First-principles data

1. SnTiSi$_2$O$_8$ in P3m1, no. 156: rigid-ion Morse (force field) (remark: doubtful: the cell and its end members may not have kept one structure) enthalpy of mixing ΔH$_{mix}$ from the P3m1 end members TiSi$_3$O$_8$ and TiSn$_3$O$_8$ 0.283 meV per atom